We ran PBEsol on FrLuO₂ (space group P6₃/mmc) and found that its elastic tensor component C13 is 35.36 GPa, its elastic tensor component C33 is 165.6 GPa, its elastic tensor component C44 is 23.37 GPa, its isotropic Poisson ratio (VRH) is 0.283, its v_L (polycrystal) is 3.929 km s⁻¹ and its aggregate shear-wave velocity V_S is 2.161 km s⁻¹.

We ran PBEsol on Rb2CaCl2Br2 (space group I4/mmm) and found that its elastic tensor component C13 is 8.02 GPa, its elastic tensor component C33 is 33.75 GPa, its elastic tensor component C44 is 4.89 GPa, its isotropic Poisson ratio (VRH) is 0.297, its v_L (polycrystal) is 3.159 km s⁻¹ and its aggregate shear-wave velocity V_S is 1.696 km s⁻¹.

We ran SG4 on Ca₃SeC₃ (space group P6̄m2) and found that its elastic tensor component C13 is 21.51 GPa, its elastic tensor component C33 is 130.0 GPa, its elastic tensor component C44 is 27.84 GPa, its isotropic Poisson ratio (VRH) is 0.289, its v_L (polycrystal) is 5.883 km s⁻¹ and its aggregate shear-wave velocity V_S is 3.203 km s⁻¹.

When CsKPdC₂ (space group P3m1) is calculated with LDA, the elastic tensor component C13 is 15.63 GPa, the elastic tensor component C33 is 267.1 GPa, the elastic tensor component C44 is 4.44 GPa and the isotropic Poisson ratio (VRH) is 0.341.

When Ga3Al3P5As (space group P3m1) is calculated with PBEsol, the elastic tensor component C13 is 39.30 GPa, the elastic tensor component C33 is 176.0 GPa, the elastic tensor component C44 is 37.28 GPa, the isotropic Poisson ratio (VRH) is 0.264, the Vickers hardness H_V from an empirical formula is 7.006 GPa and the v_L (polycrystal) is 6.448 km s⁻¹.

When CsLi₂P (space group R3̄m) is calculated with PBEsol, the elastic tensor component C13 is 0.37 GPa, the elastic tensor component C33 is 44.45 GPa, the elastic tensor component C44 is 4.97 GPa and the isotropic Poisson ratio (VRH) is 0.231.

We ran HSE06 on Ti₂AlSi (space group P4/mmm) and found that its elastic tensor component C13 is 87.75 GPa, its elastic tensor component C33 is 238.0 GPa, its elastic tensor component C44 is 129.2 GPa, its isotropic Poisson ratio (VRH) is 0.230, its v_L (polycrystal) is 7.916 km s⁻¹ and its aggregate shear-wave velocity V_S is 4.686 km s⁻¹.

We ran AM05 on BaPd2Sn (space group R-3m) and found that its elastic tensor component C13 is 25.22 GPa, its elastic tensor component C33 is 78.31 GPa, its elastic tensor component C44 is 14.00 GPa, its isotropic Poisson ratio (VRH) is 0.316, its v_L (polycrystal) is 3.454 km s⁻¹ and its aggregate shear-wave velocity V_S is 1.792 km s⁻¹.

When LaInGa (space group P3m1) is calculated with PBEsol, the elastic tensor component C13 is 45.14 GPa, the elastic tensor component C33 is 61.31 GPa, the elastic tensor component C44 is 50.21 GPa, the isotropic Poisson ratio (VRH) is 0.232, the v_L (polycrystal) is 4.043 km s⁻¹ and the aggregate shear-wave velocity V_S is 2.390 km s⁻¹.

We ran PBEsol on Ga₅P₄As (space group I4̄m2) and found that its elastic tensor component C13 is 58.08 GPa, its elastic tensor component C33 is 128.9 GPa, its elastic tensor component C44 is 64.85 GPa, its isotropic Poisson ratio (VRH) is 0.243, its Vickers hardness H_V from an empirical formula is 7.706 GPa and its v_L (polycrystal) is 5.829 km s⁻¹.

When KMg4Sb3 (space group P4/mmm) is calculated with AM05, the elastic tensor component C13 is 9.14 GPa, the elastic tensor component C33 is 35.45 GPa, the elastic tensor component C44 is 1.86 GPa and the isotropic Poisson ratio (VRH) is 0.340.

We ran PBEsol on MgLaAg2 (space group R-3m) and found that its elastic tensor component C13 is 48.07 GPa, its elastic tensor component C33 is 61.97 GPa, its elastic tensor component C44 is 26.84 GPa, its isotropic Poisson ratio (VRH) is 0.332, its v_L (polycrystal) is 3.623 km s⁻¹ and its aggregate shear-wave velocity V_S is 1.819 km s⁻¹.

We ran LDA on RbScTe₂ (space group P6₃/mmc) and found that its elastic tensor component C13 is 24.09 GPa, its elastic tensor component C33 is 66.71 GPa, its elastic tensor component C44 is 24.79 GPa, its isotropic Poisson ratio (VRH) is 0.260, its v_L (polycrystal) is 3.566 km s⁻¹ and its aggregate shear-wave velocity V_S is 2.032 km s⁻¹.

We ran HISS on RePt3 (space group I4/mmm) and found that its elastic tensor component C13 is 262.1 GPa, its elastic tensor component C33 is 502.3 GPa, its elastic tensor component C44 is 206.0 GPa, its isotropic Poisson ratio (VRH) is 0.296, its v_L (polycrystal) is 5.075 km s⁻¹ and its aggregate shear-wave velocity V_S is 2.734 km s⁻¹.

When InSbO₃ (space group R3m) is calculated with PBEsol, the elastic tensor component C13 is 39.91 GPa, the elastic tensor component C33 is 94.48 GPa, the elastic tensor component C44 is 17.16 GPa, the isotropic Poisson ratio (VRH) is 0.356, the v_L (polycrystal) is 4.344 km s⁻¹ and the aggregate shear-wave velocity V_S is 2.053 km s⁻¹.

When BAl₂P₂As (space group I4̄m2) is calculated with PBEsol, the elastic tensor component C13 is 68.26 GPa, the elastic tensor component C33 is 183.6 GPa, the elastic tensor component C44 is 60.33 GPa, the isotropic Poisson ratio (VRH) is 0.268, the Vickers hardness H_V from an empirical formula is 8.091 GPa and the v_L (polycrystal) is 7.373 km s⁻¹.

We ran AM05 on Mg₃HgO₄ (space group P6̄m2) and found that its elastic tensor component C13 is 83.04 GPa, its elastic tensor component C33 is 184.9 GPa, its elastic tensor component C44 is 48.72 GPa and its isotropic Poisson ratio (VRH) is 0.415.

When Pb2SnCl6 (space group R-3m) is calculated with LDA, the elastic tensor component C13 is 20.97 GPa, the elastic tensor component C33 is 22.12 GPa, the elastic tensor component C44 is 12.96 GPa and the isotropic Poisson ratio (VRH) is 0.330.

When ScInN₂ (space group P4/nmm) is calculated with PBEsol, the elastic tensor component C13 is 130.6 GPa, the elastic tensor component C33 is 317.2 GPa, the elastic tensor component C44 is 135.2 GPa, the isotropic Poisson ratio (VRH) is 0.240, the v_L (polycrystal) is 7.374 km s⁻¹ and the aggregate shear-wave velocity V_S is 4.313 km s⁻¹.

We ran PBEsol on ScAl₂Si (space group I4̄m2) and found that its elastic tensor component C13 is 43.89 GPa, its elastic tensor component C33 is 200.0 GPa, its elastic tensor component C44 is 83.95 GPa, its Drude plasma energy ħω_p averaged over directions is 4.991 eV, its in-plane Drude plasma frequency is 5.067 eV and its intraband plasma frequency ω_p (E ∥ c) is 4.836 eV.

When SrPtZn₂ (space group R3̄m) is calculated with PBEsol, the elastic tensor component C13 is 24.31 GPa, the elastic tensor component C33 is 82.24 GPa, the elastic tensor component C44 is 15.61 GPa, the Drude plasma energy ħω_p averaged over directions is 5.340 eV, the in-plane Drude plasma frequency is 6.223 eV and the intraband plasma frequency ω_p (E ∥ c) is 2.846 eV.

We ran rVV10 on VWSe₂Te₂ (space group P6̄m2) and found that its elastic tensor component C13 is 13.65 GPa, its elastic tensor component C33 is 50.96 GPa, its elastic tensor component C44 is 12.34 GPa, its largest local spin magnetic moment μ_spin is 0.928 Bohr magnetons and its isotropic Poisson ratio (VRH) is 0.269.

When ZrSi₂O₆ (space group P3̄1m) is calculated with LDA, the elastic tensor component C13 is 172.3 GPa, the elastic tensor component C33 is 397.0 GPa, the elastic tensor component C44 is 165.8 GPa, the isotropic Poisson ratio (VRH) is 0.268, the v_L (polycrystal) is 9.843 km s⁻¹ and the aggregate shear-wave velocity V_S is 5.541 km s⁻¹.

We ran PBEsol on Sc2Ir (space group I4/mmm) and found that its elastic tensor component C13 is 66.77 GPa, its elastic tensor component C33 is 115.3 GPa, its elastic tensor component C44 is 46.37 GPa, its Drude plasma energy ħω_p averaged over directions is 4.044 eV, its in-plane Drude plasma frequency is 3.216 eV and its intraband plasma frequency ω_p (E ∥ c) is 5.328 eV.